Calculated properties

compound  symmetry  system  theory  N(E) within ~0.4 eV of E_F [states/eV per atom]
MgHf12In3  P4/mmm  neutral In-on-Hf antisite (site 4 of 5), 32-atom cell  DFT-PBEsol  0.826
Pd6Sb2P  P31m  neutral vacant Pd site (11-fold site), 27-atom supercell  OFR2  0.509